DFT results

| crystal | case | method | remark | result |
|---|---|---|---|---|
| β-Si3N4 (0001) facet functionalized with NH2 at 6.0/nm² and NH at 6.0/nm² | F atom (no bond to the surface; accepting 4 H bonds from N) of reacted XeF2 (split into Xe (with no bond to the surface), F (with no bond to the surface) and F (on Si)), coverage 0.67 per nm² | r2SCAN+rVV10 | other products may be lower | shortest hydrogen-bond length from H to its acceptor (accepted from N) 1.69 Å; height above the adsorbate-free surface's top heavy atom 1.1 Å |
| amorphous Si2N2O with 1.7 NH2, 3.4 OH and 3.4 NH per nm² | Cl atom (no bond to the surface; accepting 2 H bonds from N, accepting an H bond from O) of reacted HCl (split into Cl (with no bond to the surface) and H (on N)), coverage 0.85 per nm² | r2SCAN+rVV10 | one small patch, and a learned potential made the glass; the surface is metastable, as it has a lower form; other products may be lower | shortest hydrogen-bond length from H to its acceptor (accepted from N) 1.91 Å; hydrogen-bond length from H to its acceptor (accepted from O) 2.32 Å; height above the adsorbate-free surface's top heavy atom 0.1 Å |
| hydroxylated monoclinic ZrO2(-111), with 4.5 bridging OH per nm² | I atom (no bond to the surface; accepting 3 H bonds from O) of reacted SiH2I2 (split into SiH2 (on O and Zr), I (on Zr) and I (with no bond to the surface)), coverage 0.75 per nm² | r2SCAN+rVV10 | other products may be lower | shortest hydrogen-bond length from H to its acceptor (accepted from O) 2.36 Å; height above the adsorbate-free surface's top heavy atom 2.5 Å |